the product complex of the gas-phase protolysis Rh(EtCp)(CO)2 + HI → RhI(CO)2 + EtCpH, singlet; EtCpH: 1-ethylcyclopentadiene | PBE0-D3(BJ)//ωB97X-D3(BJ) (remark: not checked against measurements) | enthalpy at 298 K relative to the separated reactants: -57.4 kJ/mol
the gas-phase ion-pair formation e⁻ + AsCl2(SMe) → AsCl2⁺ + SMe⁻ + e⁻ | r2SCAN-D4//ωB97X-D3(BJ) (remark: not checked against measurements) | thermochemical threshold energy at 0 K: 9.38 eV
silver (Fm-3m), self-supporting film (orientation (111), thickness 2.37 nm), 10 atomic layers, 300 K, current along [10-1] | PBEsol + non-self-consistent spin-orbit coupling on rescaled r2SCAN geometries (remark: not checked against measurements) | ballistic conductance per width: 27.7 G₀/nm | ballistic conductance per cross-sectional area: 0.917 ×10¹⁵ S/m² | ratio to the bulk's ballistic conductance per area: 0.992 | ratio to the bulk's conductivity (at the same constant relaxation time): 0.944
amorphous In-Ga-Zn-O (In:Ga:Zn = 5:1:3), In atom (bonded to 5 O; to 6 O without the defect; 2.68 Å from the defect) at an O vacancy (charge +2; the missing O was bonded to 2 In and 2 Zn; nearest metals In at 2.4 Å, Zn at 2.5 Å, Zn at 2.5 Å, In at 2.7 Å and Zn at 3.0 Å) | DFT-r2SCAN (remark: such values missed their lab check, which had only other elements; a learned potential made the glass) | quadrupole coupling C_Q of ¹¹⁵In: 202 MHz | field-gradient asymmetry η: 0.29